First-principles data

PBEsol gives ordered Sn<sub>0.5</sub>Ge<sub>0.5</sub>O<sub>2</sub> (space group Pmmm, no. 47) a shear modulus (Hill average) of 98.17 GPa, a Young's modulus (Hill average) of 253.8 GPa, a Poisson's ratio (Hill average) of 0.292, a longitudinal speed of sound in a polycrystal of 7.183 km/s, a transverse speed of sound in a polycrystal of 3.890 km/s and an elastic Debye temperature of 583.0 K.
Stillinger-Weber (force field) gives ordered ZnS<sub>0.75</sub>Te<sub>0.25</sub> (space group P3m1, no. 156) a shear modulus (Hill average) of 35.94 GPa, a Young's modulus (Hill average) of 96.97 GPa, an elastic constant C11 of 188.6 GPa, an elastic constant C12 of 97.24 GPa, an elastic constant C13 of 71.78 GPa and an elastic constant C33 of 131.8 GPa.
LDA gives ordered Cs<sub>0.75</sub>Rb<sub>0.25</sub>Au (space group Im-3m, no. 229) a shear modulus (Hill average) of 9.23 GPa, a Young's modulus (Hill average) of 24.19 GPa, a highest zone-centre vibration of the computed cell of 81.48 cm⁻¹, an energy of mixing from CsAu and RbAu in the Pm-3m structure of 5.278 meV/atom, a Poisson's ratio (Hill average) of 0.311 and a longitudinal speed of sound in a polycrystal of 2.038 km/s.
PET-OMat-S+D3(BJ) (machine-learned potential) gives ordered Cd<sub>0.5</sub>Zn<sub>0.5</sub>Cl<sub>2</sub> (space group C2/m, no. 12) a shear modulus (Hill average) of 10.13 GPa and a Young's modulus (Hill average) of 26.38 GPa.
PBE predicts that Al<sub>2</sub>GaInN<sub>2</sub>P<sub>2</sub> (space group Pm, no. 6) (remark: doubtful) has a shear modulus (Hill average) of 55.21 GPa, a Young's modulus (Hill average) of 140.9 GPa, a Poisson's ratio (Hill average) of 0.276, a Vickers hardness (empirical estimate) of 8.337 GPa, a longitudinal speed of sound in a polycrystal of 6.588 km/s and a transverse speed of sound in a polycrystal of 3.666 km/s.
GFN1-xTB (tight binding) predicts that Ga<sub>5</sub>InP<sub>6</sub> (space group P3m1, no. 156) has a shear modulus (Hill average) of 36.86 GPa, a Young's modulus (Hill average) of 94.34 GPa, an elastic constant C11 of 123.1 GPa, an elastic constant C12 of 49.17 GPa, an elastic constant C13 of 36.50 GPa and an elastic constant C33 of 152.0 GPa.
PET-MAD-S 1.6 (machine-learned potential) gives ordered In<sub>0.4</sub>Sc<sub>0.6</sub>N (space group C2/m, no. 12) a shear modulus (Hill average) of 124.8 GPa, a Young's modulus (Hill average) of 307.4 GPa, a highest zone-centre vibration of the computed cell of 601.9 cm⁻¹, a Poisson's ratio (Hill average) of 0.232, a longitudinal speed of sound in a polycrystal of 7.650 km/s and a transverse speed of sound in a polycrystal of 4.521 km/s.
PET-MAD-S 1.6+D3(BJ) (machine-learned potential) gives ordered LiCl<sub>0.6</sub>Br<sub>0.4</sub> (space group R-3m, no. 166) a shear modulus (Hill average) of 22.85 GPa, a Young's modulus (Hill average) of 56.04 GPa, an elastic constant C11 of 65.58 GPa, an elastic constant C12 of 19.37 GPa, an elastic constant C13 of 18.17 GPa and an elastic constant C33 of 64.62 GPa.
PET-OMat-S+D3(BJ) (machine-learned potential) predicts that Cd<sub>3</sub>HgSTe<sub>3</sub> (space group R3m, no. 160) has a shear modulus (Hill average) of 12.84 GPa, a Young's modulus (Hill average) of 34.42 GPa, an elastic constant C11 of 63.14 GPa, an elastic constant C12 of 32.82 GPa, an elastic constant C13 of 20.95 GPa and an elastic constant C33 of 52.53 GPa.
MACE-MPA-0 (machine-learned potential) gives Al<sub>8</sub>InPb<sub>3</sub> (space group P-3m1, no. 164) a shear modulus (Hill average) of 5.83 GPa, a Young's modulus (Hill average) of 16.77 GPa, an elastic constant C11 of 51.74 GPa, an elastic constant C12 of 40.58 GPa, an elastic constant C13 of 40.39 GPa and an elastic constant C33 of 52.44 GPa.
SevenNet-l3i5 (machine-learned potential) gives BaO<sub>6</sub>SnSrTi (space group F-43m, no. 216) a shear modulus (Hill average) of 89.84 GPa, a Young's modulus (Hill average) of 225.2 GPa, a highest zone-centre vibration of the computed cell of 767.9 cm⁻¹, a Poisson's ratio (Hill average) of 0.253, a longitudinal speed of sound in a polycrystal of 6.731 km/s and a transverse speed of sound in a polycrystal of 3.869 km/s.
MACE-MPA-0 (machine-learned potential) gives Al<sub>5</sub>InN<sub>2</sub>P<sub>4</sub> (space group Pm, no. 6) a shear modulus (Hill average) of 42.34 GPa, a Young's modulus (Hill average) of 111.0 GPa, a highest zone-centre vibration of the computed cell of 615.3 cm⁻¹, an energy of mixing from In3NP2 and Al3NP2 in the Pm structure of 21.45 meV/atom, a Poisson's ratio (Hill average) of 0.311 and a Vickers hardness (empirical estimate) of 6.394 GPa.
MACE-MPA-0 (machine-learned potential) gives ordered InAl0.5Ga0.5O3 (space group Cm) a shear modulus (Hill average) of 58.90 GPa, a Young's modulus (Hill average) of 153.8 GPa, a highest zone-centre vibration of the computed cell of 723.0 cm⁻¹, an energy of mixing from InAlO3 and InGaO3 in the C2/m structure of 6.409 meV/atom, a Poisson's ratio (Hill average) of 0.305 and a longitudinal speed of sound in a polycrystal of 6.127 km/s.
PET-OMat-S (machine-learned potential) gives ordered Sc0.4In0.4Al0.1Ga0.1N (space group Pm) a shear modulus (Hill average) of 95.00 GPa, a Young's modulus (Hill average) of 242.1 GPa, a highest zone-centre vibration of the computed cell of 624.6 cm⁻¹ and an energy of mixing from Sc2In2AlN5 and Sc2In2GaN5 in the R3m structure of 0.227 meV/atom.
MACE-MPA-0 (machine-learned potential) gives C<sub>3</sub>HfNbTa (space group P3m1, no. 156) a shear modulus (Hill average) of 208.6 GPa, a Young's modulus (Hill average) of 517.1 GPa, an elastic constant C11 of 593.5 GPa, an elastic constant C12 of 181.8 GPa, an elastic constant C13 of 209.6 GPa and an elastic constant C33 of 590.9 GPa.
MACE-MPA-0 (machine-learned potential) predicts that AgAu<sub>7</sub>Zn<sub>8</sub> (space group Pm-3m, no. 221) has a shear modulus (Hill average) of 15.37 GPa, a Young's modulus (Hill average) of 44.14 GPa, an elastic constant C11 of 116.9 GPa, an elastic constant C12 of 112.8 GPa, an elastic constant C44 of 42.01 GPa and a highest zone-centre vibration of the computed cell of 154.1 cm⁻¹.